DFT results

single Se atom on free-standing h-BN (monolayer), four-atom vacancy of one N and its three neighbours, 6 rim atoms → O, at a site away from the opening by r2SCAN+rVV10 → distance from the sheet's mid-plane 2.12 Å, lateral distance from the defect's centre 4.24 Å, shortest distance from the guest Se to the sheet's N 2.05 Å